DFT results

crystal & space group & method & result \\
\hline
Rh4PtGa & Cmmm & r2SCAN & Rh 4d contribution to N(E_F) in states per eV per Rh atom 1.33; Pt 5d contribution to N(E_F) in states per eV per Pt atom 0.54; Ga 4s contribution to N(E_F) in states per eV per Ga atom 0.052; Ga 4p contribution to N(E_F) in states per eV per Ga atom 0.12 \\
YZrNi4Ga2 & P-6m2 & r2SCAN & Y 4d contribution to N(E_F) in states per eV per Y atom 0.69; Zr 4d contribution to N(E_F) in states per eV per Zr atom 0.86; Ni 3d contribution to N(E_F) in states per eV per Ni atom 0.41; Ga 4s contribution to N(E_F) in states per eV per Ga atom 0.026; Ga 4p contribution to N(E_F) in states per eV per Ga atom 0.70 \\
Ta12O29(AsO4) & C2 & r2SCAN & Ta 5d contribution to N(E_F) in states per eV per Ta atom 0.002; As 4s contribution to N(E_F) in states per eV per As atom 0.00; As 4p contribution to N(E_F) in states per eV per As atom 0.001; O 2p contribution to N(E_F) in states per eV per O atom 0.24 \\
Pd2AuSn4 & R-3m & r2SCAN & Pd 4d contribution to N(E_F) in states per eV per Pd atom 0.19; Au 5d contribution to N(E_F) in states per eV per Au atom 0.11; Sn 5s contribution to N(E_F) in states per eV per Sn atom 0.079; Sn 5p contribution to N(E_F) in states per eV per Sn atom 0.35 \\
NiPdAuSn & F-43m & r2SCAN & Ni 3d contribution to N(E_F) in states per eV per Ni atom 0.67; Pd 4d contribution to N(E_F) in states per eV per Pd atom 0.24; Au 5d contribution to N(E_F) in states per eV per Au atom 0.11; Sn 5s contribution to N(E_F) in states per eV per Sn atom 0.071; Sn 5p contribution to N(E_F) in states per eV per Sn atom 0.41 \\
NbCo2B2 & P21/m & r2SCAN & Nb 4d contribution to N(E_F) in states per eV per Nb atom 0.58; Co 3d contribution to N(E_F) in states per eV per Co atom 0.57; B 2p contribution to N(E_F) in states per eV per B atom 0.16 \\
Na2PtBr5 & Cmcm & r2SCAN+rVV10 & Pt 5d contribution to N(E_F) in states per eV per Pt atom 0.21; Br 4p contribution to N(E_F) in states per eV per Br atom 0.051 \\
Ba5Zn4In & P4/mmm & r2SCAN & Ba 5d contribution to N(E_F) in states per eV per Ba atom 0.80; Zn 3d contribution to N(E_F) in states per eV per Zn atom 0.005; In 5s contribution to N(E_F) in states per eV per In atom 0.046; In 5p contribution to N(E_F) in states per eV per In atom 0.79 \\
Y6Rh2Ge & Immm & r2SCAN & Y 4d contribution to N(E_F) in states per eV per Y atom 0.63; Rh 4d contribution to N(E_F) in states per eV per Rh atom 0.20; Ge 4s contribution to N(E_F) in states per eV per Ge atom 0.031; Ge 4p contribution to N(E_F) in states per eV per Ge atom 0.13 \\
PtCr2O6 & Pnnm & r2SCAN+U & Pt 5d contribution to N(E_F) in states per eV per Pt atom 0.20; Cr 3d contribution to N(E_F) in states per eV per Cr atom 0.19; O 2p contribution to N(E_F) in states per eV per O atom 0.12 \\
Zr6Fe2Al & Immm & r2SCAN & Zr 4d contribution to N(E_F) in states per eV per Zr atom 1.05; Fe 3d contribution to N(E_F) in states per eV per Fe atom 0.62; Al 3p contribution to N(E_F) in states per eV per Al atom 0.34 \\
Sc5Mg2Pd2Au & P4/mbm & r2SCAN & Sc 3d contribution to N(E_F) in states per eV per Sc atom 0.79; Pd 4d contribution to N(E_F) in states per eV per Pd atom 0.044; Au 5d contribution to N(E_F) in states per eV per Au atom 0.058 \\
HfNb2Mo3 & P4/mmm & r2SCAN & Hf 5d contribution to N(E_F) in states per eV per Hf atom 0.77; Nb 4d contribution to N(E_F) in states per eV per Nb atom 0.58; Mo 4d contribution to N(E_F) in states per eV per Mo atom 1.06 \\
La4Sn5Si2 & P2/m & r2SCAN & La 5d contribution to N(E_F) in states per eV per La atom 0.39; La 4f contribution to N(E_F) in states per eV per La atom 0.096; Sn 5s contribution to N(E_F) in states per eV per Sn atom 0.055; Sn 5p contribution to N(E_F) in states per eV per Sn atom 0.25; Si 3p contribution to N(E_F) in states per eV per Si atom 0.17 \\
Sc2Co4Ga3 & Cmce & r2SCAN & Sc 3d contribution to N(E_F) in states per eV per Sc atom 0.44; Co 3d contribution to N(E_F) in states per eV per Co atom 0.52; Ga 4s contribution to N(E_F) in states per eV per Ga atom 0.028; Ga 4p contribution to N(E_F) in states per eV per Ga atom 0.28 \\
Ti3Zn & I4/mmm & r2SCAN & Ti 3d contribution to N(E_F) in states per eV per Ti atom 0.97; Zn 3d contribution to N(E_F) in states per eV per Zn atom 0.017 \\
TiW6Cr & P4/mmm & r2SCAN & Ti 3d contribution to N(E_F) in states per eV per Ti atom 0.38; W 5d contribution to N(E_F) in states per eV per W atom 0.26; Cr 3d contribution to N(E_F) in states per eV per Cr atom 0.40 \\
FeNiP6 & C2/m & r2SCAN & Fe 3d contribution to N(E_F) in states per eV per Fe atom 0.034; Ni 3d contribution to N(E_F) in states per eV per Ni atom 0.083; P 3p contribution to N(E_F) in states per eV per P atom 0.022 \\
Ti3TaN2 & Cmcm & r2SCAN & Ti 3d contribution to N(E_F) in states per eV per Ti atom 0.56; Ta 5d contribution to N(E_F) in states per eV per Ta atom 0.46; N 2p contribution to N(E_F) in states per eV per N atom 0.061 \\
Cu2GeTe3 & Fdd2 & r2SCAN+rVV10 & Cu 3d contribution to N(E_F) in states per eV per Cu atom 0.040; Ge 4s contribution to N(E_F) in states per eV per Ge atom 0.046; Ge 4p contribution to N(E_F) in states per eV per Ge atom 0.017; Te 5s contribution to N(E_F) in states per eV per Te atom 0.004; Te 5p contribution to N(E_F) in states per eV per Te atom 0.087 \\
La12MgNi6 & Im-3 & r2SCAN & La 5d contribution to N(E_F) in states per eV per La atom 1.05; La 4f contribution to N(E_F) in states per eV per La atom 0.097; Ni 3d contribution to N(E_F) in states per eV per Ni atom 0.26 \\
Sc2GaGe & P21/m & r2SCAN & Sc 3d contribution to N(E_F) in states per eV per Sc atom 0.95; Ga 4s contribution to N(E_F) in states per eV per Ga atom 0.009; Ga 4p contribution to N(E_F) in states per eV per Ga atom 0.27; Ge 4s contribution to N(E_F) in states per eV per Ge atom 0.009; Ge 4p contribution to N(E_F) in states per eV per Ge atom 0.17 \\
Y4W2Al3C3 & C2/c & r2SCAN & Y 4d contribution to N(E_F) in states per eV per Y atom 0.51; W 5d contribution to N(E_F) in states per eV per W atom 0.83; Al 3p contribution to N(E_F) in states per eV per Al atom 0.27; C 2p contribution to N(E_F) in states per eV per C atom 0.18 \\
SrIr2Zn3 & P6/mmm & r2SCAN & Sr 4d contribution to N(E_F) in states per eV per Sr atom 0.27; Ir 5d contribution to N(E_F) in states per eV per Ir atom 0.59; Zn 3d contribution to N(E_F) in states per eV per Zn atom 0.012 \\